Simulation summary

DD-PBE0 on HSE06 geometries predicts that a substitutional gold impurity at the hafnium site in monoclinic hafnium dioxide (charge 0, spin 1/2, about C1 symmetry, nucleus: Hf with 7 O at 2.04 to 2.26 Å, 2.1 Å from the atom with the most spin) (remark: this charge is never the stable one; the isotropic part lacks core polarization) has a ¹⁷⁷Hf isotropic hyperfine parameter a_iso of -19.1 MHz and an axial part (A∥ − A_iso)/2 of the ¹⁷⁷Hf hyperfine tensor of -0.85 MHz.

RPBE//rev-vdW-DF2 gives the reaction CH3C(CH2)CH2* → tmm* + H* on Si-terminated tetragonal MoSi2(112) (tmm: trimethylenemethane) an activation energy from the adsorbed reactant of 0.86 eV.

r2SCAN-D4//ωB97X-D3(BJ) gives the gas-phase dissociative ionization e⁻ + AsH2(OEt) → AsH2⁺ + OEt + 2 e⁻ (remark: not checked against measurements; a structure keeps a stray imaginary mode) a thermochemical onset at 0 K of 12.25 eV.

PBEsol gives diffusion of interstitial boron in α-quartz germanium oxide in #152 (path: the lowest for long-range travel, charge +1) (remark: not checked against measurements) a ΔP_min, lowest principal value of the transition-state elastic dipole tensor less the orientational average of the ground-state one (P > 0 for expansion) of -4.2 eV, a middle principal value of the elastic dipole difference between the transition state and the orientational average of the ground state, positive for expansion of -0.7 eV and a highest principal value of the activation elastic dipole tensor (saddle point minus orientation-averaged ground state, positive for expansion) of 4.8 eV.

ωB97M-V//r2SCAN+rVV10 gives the ligand transfer F* + Si(CH3)4 → CH3* + SiF(CH3)3, which hands CH3 to a top Al atom (originally bonded to 3 O and 3 F) on F-terminated α-Al₂O₃(0001) (15.3 F/nm²) (1.37 nm^2 surface supercell) (remark: r2SCAN+rVV10 missed its lab check on barriers; a surface atom is also pulled from its site) an intrinsic barrier from the adsorbed state of 3.32 eV, a transition-state energy relative to the separated reactants of 3.02 eV, a reverse barrier height referenced to the adsorbed products of 1.34 eV and a highest overall barrier between any state and a later state, with the desorption step counted of 3.32 eV.

a collision-limit estimate on CCSD(T)//PBE0-D3(BJ) predicts that the gas-phase reaction AlCl2(OtBu) → AlCl(OtBu) + Cl (remark: not checked against measurements) has a log10 of the upper limit to the high-pressure-limit rate constant (s⁻¹) at 200 °C of -36.6, a log10 of the upper limit to the high-pressure-limit rate constant (s⁻¹) at 300 °C of -27.3 and a log10 of the upper limit to the high-pressure-limit rate constant (s⁻¹) at 400 °C of -20.7.

ωB97M-V/SMD//B3LYP-D4 predicts that the first-formed intermediate in the aqueous reaction of HBr with the GaSb model cluster GaCl₂(H₂O)-SbH₂ that cleaves the gallium–antimony bond (3 further explicit waters, etchant at 1 mol/L, its parts already together, a path on which the metal first binds the new group; at this point: with the bond whole and a new group other than water on the metal) has a Wiberg bond index (WBI) for the Ga-Sb bond to the departing group of 0.96, an IAO-derived charge of the gallium center of 0.46 e, a partial charge on the leaving antimony from intrinsic atomic orbital analysis of 0.17 e and a WBI of the newly formed Ga–Br bond of 0.81.

RPBE//rev-vdW-DF2 predicts that dissociation of adsorbed C₂H₂ into CHC* and H* on Al-terminated Al₃Ti(110) has an activation energy from the adsorbed reactant of 0.96 eV and a transition-state energy referenced to the vapour-phase reactant of -0.53 eV.

r2SCAN predicts that an O atom (bonded to 3 In and 1 Zn; 2.65 Å from the defect) at interstitial H (charge -1; as a hydroxyl; nearest metals Zn at 2.6 Å, In at 2.7 Å, In at 2.8 Å, Zn at 2.9 Å and In at 3.1 Å) in a-In-Zn-O (cation ratio In:Zn = 2:1) (remark: such values missed their lab check; a learned potential made the glass; it may ionize in a larger cell; metals trap two of the electrons, and in HSE06 such forms are almost never as stable as charge +1) has a ¹⁷O quadrupole coupling constant (C_Q) of 3.63 MHz and a quadrupole asymmetry parameter η of 0.66.

harmonic transition-state theory on optB88-vdW//rev-vdW-DF2 gives the reaction Ti(N(CH3)2)Cp(NH)* → Ti(N(CH3)2)(Cp)* + NH* on N/Ti-terminated TiN(100) (remark: the same calculation in rev-vdW-DF2 missed its lab check on barriers) a base-10 logarithm of the forward reaction rate constant in s⁻¹ at 200 °C of -11.7, a base-10 logarithm of the forward reaction rate constant in s⁻¹ at 300 °C of -7.3, a base-10 logarithm of the forward reaction rate constant in s⁻¹ at 400 °C of -4.1 and a log10 of the reverse rate constant in s⁻¹ at 300 °C, per site at unit coverages of 8.2.

TASK predicts that W on In's site with added H near the interface of amorphous Al2O3 on amorphous In3GaZn2O8 (0.3 Å into the amorphous In3GaZn2O8 from interface 1) (remark: one site in one model; shallow levels aren't counted) has a stable charge state at the VBM of amorphous In₃GaZn₂O₈ of 4 e and a stable defect charge for the Fermi level at the bottom of the conduction band of amorphous In₃GaZn₂O₈ of 2 e.

r2SCAN+rVV10 predicts that the reaction Si-N + H2 → Si-H + H-N of one molecule with one Si-N bond in a-SiOCN (11 at.% H, Si₄₀O₄₀N₁₈C₁₀H₁₄ supercell) (at one 1.77 Å bond picked as typical, with the attacked Si bonded to 1 O, 2 N and 1 C, and the leaving N to 3 Si at angles of 107° and 122° to the bond, with the molecule beside it, before it reacts) (remark: the glass is a bond-switching model) has a Bader effective charge of the Si being attacked of 3.03 e, an AIM charge on the departing nitrogen atom of -2.30 e, a Bader charge q of the attacking H from the incoming molecule of -0.07 e and an AIM charge on the hydrogen atom being transferred of 0.05 e.

rev-vdW-DF2 gives ligand dissociation AlH₂(acac)* → acac* + AlH₂* on the (0001) facet of Ru (acac: acetylacetonate) (remark: this method missed its lab check) an activation energy from the adsorbed reactant of 1.70 eV and a transition-state energy referenced to the vapour-phase reactant of -1.74 eV.

LAK ΔSCF on r2SCAN geometries predicts that an In atom (with a share of the trapped electrons; neighbours O at 2.07, 2.18, 2.29 and 2.46 Å; nearest metal In at 2.87 Å; 3.53 Å from the defect) at interstitial H (charge -1; as a hydroxyl; nearest metals Zn at 2.6 Å, In at 2.8 Å, In at 2.9 Å, In at 3.1 Å and In at 3.1 Å) in amorphous phase of In-Ga-Zn-O with 5:1:3 cation stoichiometry (remark: not checked against measurements; a learned potential made the glass; metals trap two of the electrons, and in HSE06 such forms are almost never as stable as charge +1; includes a lasting rearrangement of the glass; without the cell's charged background, about 0.2 eV higher per unit of positive charge) has an In 3d core-level binding energy shift relative to the In average in the defect-free film of -0.15 eV.

PBEsol + harmonic transition-state theory on rescaled r2SCAN geometries and vibrations predicts that diffusion of interstitial hydrogen in molybdenum phosphide (MoP) in #187 ((001) in-plane diffusion, the slowest direction, tunnelling not included) (remark: not checked against measurements) has a base-10 logarithm of the diffusivity D (m²/s) at 100 °C of -29.4, a base-10 logarithm of the diffusivity D (m²/s) at 400 °C of -18.8, a base-10 logarithm of the diffusivity D (m²/s) at 800 °C of -13.9, an activation energy for diffusion from the Arrhenius slope at 400 °C of 1.75 eV and a log10 of the diffusion pre-exponential factor D_0 (m²/s) at 400 °C of -5.7.

PBE0-D3(BJ)//ωB97X-D3(BJ) gives the gas-phase dissociative ionization e⁻ + GeMe3I → GeMe2I + CH3⁺ + 2 e⁻ (remark: not checked against measurements) a thermochemical onset at 0 K of 13.23 eV.

r2SCAN predicts that an O atom (bonded to 2 In and 1 Ga at 1.85 to 2.20 Å) in amorphous phase of In-Ga-Zn-O with 3:1:2 cation stoichiometry (defect-free, melt-quenched sample 3) (remark: such values missed their lab check; a learned potential made the glass) has a ¹⁷O quadrupole coupling constant (C_Q) of 5.05 MHz and a quadrupole asymmetry parameter η of 0.28.

RPBE//r2SCAN+rVV10 predicts that the reaction O-H* + O-MoOCl3* → (O)2MoOCl2* + HCl (later ligand exchange; following O-H* + MoOCl4 → O-MoOCl3* + HCl; the grafted Mo is bonded to one O and one OH of the surface) on amorphous SiO₂ surface with an OH density of 4.1 nm⁻² (periodic surface cell, 1.45 nm²) (remark: r2SCAN+rVV10 missed its lab check on barriers; one patch of a glass that a learned potential made) has an E_a of 0.88 eV and an E_b,rev referenced to the adsorbed products of 0.52 eV.

HSE06 on r2SCAN+rVV10 geometries predicts that (Y_Hf, V_O) defect pair at the 180° domain wall parallel to (010) in the polar orthorhombic Pca2₁ phase of Hf₀.₅Zr₀.₅O₂ (wall: locally Pbca with tetragonal pattern reversed and polar layers in register, cation order: alternating planes along c, charge: +1, defect positions: (0, 0, 0) and (-0.25, -0.25, -0.25) in nonpolar parent cell, site: O (CN 3), wall area per complex: 53 Å², wall motion: O crosses cation plane) (remark: not checked against measurements; a lower path may be missing; a well on the path isn't counted; uncorrected for its images' field, which can attract the wall) has a ΔE_barrier for the DW to pass the defect, overall, easier direction of 0.965 eV and an overall energy barrier for the domain wall to pass the defect, harder direction of 1.670 eV.

r2SCAN-D4/SMD//B3LYP-D4 with 12 explicit outer waters gives the aqueous-phase reaction [Zr(OH)₂(H₂O)₆]²⁺ + NH₂OH → [Zr(NH₂O)(OH)(H₂O)₅]²⁺ + 2 H₂O (ligand, in any protonation state: hydroxylamine) (remark: not checked against measurements, and ωB97M-V/SMD's mean absolute error on binding constants is 1.8 log units) a decimal logarithm of the equilibrium constant K at 25 °C of 7.2.

scalar-relativistic MP2 predicts that an isolated B⁰–Br⁰ atom pair (vs. E_cm, classical scattering on the repulsive part of V(r), lowest state found) (remark: not checked against measurements) has a σ_m at 100 eV of 2.35 Å², a σ_m at 300 eV of 1.25 Å², a σ_m at 1000 eV of 0.551 Å² and a σ_m at 3000 eV of 0.221 Å².

r2SCAN+rVV10 gives (0001)-oriented wurtzite Al₀.₆₇Sc₀.₃₃N between shorted (111)-oriented platinum electrodes (8 cation planes thick, ordered alloy with zigzag chains of the rarer cation, fcc Pt strained to fit the film, abrupt single-domain model, with 1/3 N added for each outermost cation at its top interface, polarized away from the top interface, planes counted from the interface that the polarization points away from) (remark: not checked against measurements) an average Bader charge of the cations in cation plane 1 of 2.22 e, an average Bader charge of the cations in cation plane 2 of 2.23 e, an average Bader charge of the cations in cation plane 3 of 2.23 e, an average Bader charge of the cations in cation plane 4 of 2.23 e, an average Bader charge of the cations in cation plane 5 of 2.23 e and an average Bader charge of the cations in cation plane 6 of 2.23 e.

HSE06 gives substitutional fluorine in carbon (C) in #227 (charge -2, spin 1/2, about Cs symmetry, nucleus: C with 3 C at 1.45 to 1.46 Å, 2.95 Å from the atom with the most spin, mean of 2 alike) an A_iso(¹³C) of 25.6 MHz, an anisotropic ¹³C HFC A_aniso (A∥ = A_iso + 2A_aniso) of 10.8 MHz, a spin-up minus spin-down electron count in the atom's Voronoi cell of 0.087 electrons, an atomic s spin population ρ_s (PAW sphere) of 0.005 electrons and a p-orbital spin population in the atom's PAW sphere of 0.057 electrons.

rev-vdW-DF2 on r2SCAN+rVV10 geometries gives Cu adatom on free-standing 1H-WS₂ monolayer with a WS_3 vacancy cut from the upper face, one W removed with three of its S neighbours (remark: the same calculation in r2SCAN+rVV10 missed its lab check) an adsorption energy at the most stable site, relative to the isolated atom (positive = bound) of 3.55 eV, a transition-state energy relative to the isolated atom, for passage through the sheet of -3.52 eV, a relative energy of the deepest site (zero: adatom on pristine sheet) of -2.44 eV and an energy relative to an adatom on the pristine sheet at the transition state for passing through of -2.41 eV.

B2GP-PLYP-D3(BJ)//ωB97X-D3(BJ) gives the gas-phase dissociative electron attachment e⁻ + Se(NH2)(NEtMe) → Se(NEtMe) + NH2⁻ (remark: not checked against measurements) a thermochemical onset at 0 K of 1.47 eV.

harmonic transition-state theory on r2SCAN+rVV10//rev-vdW-DF2 predicts that Al(CH₃)₂* + RuCl₄* -> Al(CH₃)₂Cl* + RuCl₃* on Al-terminated RuAl (100) (remark: the same calculation in rev-vdW-DF2 missed its lab check on barriers) has a log10 of the forward rate constant in s⁻¹ at 200 °C, per site at unit coverages of 9.9, a log10 of the forward rate constant in s⁻¹ at 300 °C, per site at unit coverages of 10.3 and a log10 of the forward rate constant in s⁻¹ at 400 °C, per site at unit coverages of 10.7.

RPBE//rev-vdW-DF2 predicts that the elementary step SiH₂Cl₂* → SiH₂Cl* + Cl* on the Si-terminated (011) surface of IrSi (axes b < a < c) (remark: no saddle was found on the path; further bonds break past the saddle; the top lies below the separated reactants or products) has an E_a,app along the proposed path (gas-phase reactant as reference) of 0.23 eV.

r2SCAN+rVV10 predicts that one Pd atom adsorbed on 6% biaxially tensile-strained free-standing pristine monolayer 1H-MoS₂ (transition state for permeation through the layer) has a deformation energy of the sheet of 4.46 eV.

r2SCAN + T-matrix and Boltzmann transport predicts that a substitutional hafnium impurity at the aluminum site in cubic aluminum arsenide (charge state +1, free-carrier scattering neglected, defect concentration 1 × 10²⁰ cm⁻³) (remark: this method missed its lab check on dopants that give free carriers) has an average phonon-defect scattering rate at 0.5 THz due to the mass difference only of 0.070 ns⁻¹, an average phonon-defect scattering rate at 1 THz due to the mass difference only of 1.8 ns⁻¹, an average phonon-defect scattering rate at 1.5 THz due to the mass difference only of 25 ns⁻¹, an average phonon-defect scattering rate at 2 THz due to the mass difference only of 190 ns⁻¹, an average phonon-defect scattering rate at 3 THz due to the mass difference only of 47 ns⁻¹ and an average phonon-defect scattering rate at 4 THz due to the mass difference only of 41 ns⁻¹.

optB88-vdW//rev-vdW-DF2 predicts that HI* dissociation to H* and I* on the Si-terminated (112) surface of tetragonal WSi₂ (remark: not checked against measurements) has an energy change of the surface reaction, each species adsorbed on its own of -1.89 eV.

transition-state theory on optB88-vdW//r2SCAN+rVV10 gives the reaction N-H* + WF6 → N-WF5* + HF at a full inhibitor layer of acetylacetone (enol) (bound by Hacac + NH2* → C5H7O2* + NH3; 3.4 per nm²) on amorphous Si₃N₄ film surface with NH₂ and NH site densities of 4.3 and 4.3 nm⁻², respectively (1.16 nm² supercell, gas pressure 10 Pa) (remark: not checked against measurements; a structure isn't fully relaxed; from a constrained structure, not a true saddle; its edge-sharing tetrahedra may be unusually reactive; one patch of a glass that a learned potential made; the final products' energy is unknown; the slab has a lower form; with estimated vibrations) a log10 of net reaction events per site per second at 250 °C, disregarding competing reactions of -31.5, a log10 of net reaction events per site per second at 400 °C, disregarding competing reactions of -24.3 and a log10 of net reaction events per site per second at 550 °C, disregarding competing reactions of -19.6.

ωB97X-D3(BJ) gives gaseous NbF5(CO) (name: carbonylpentafluoroniobium) a vibrational zero-point energy of 0.514 eV, a minimum harmonic frequency ω_min of 74 cm^-1 and a harmonic wavenumber of the highest-frequency mode of 2320 cm^-1.